Computed values

TaW2CN2 [No. 8]; HSE06 hybrid DFT; cell volume per atom 10.3 Å³/atom